First-principles data

tetragonal strontium titanate (No. 140), chromium-on-titanium substitution, charge -1, spin 3/2, about C1 symmetry, nucleus: Ti with 6 O at 1.86 to 2.05 Å, 3.84 Å from the atom with the most spin, mean of 3 alike; DD-PBE0 on HSE06 geometries (remark: not checked against measurements; some of the distortion may be the host's own; its structure isn't quite that of the measured centre); quadrupole coupling constant eQV_zz/h for titanium-47 3.47 MHz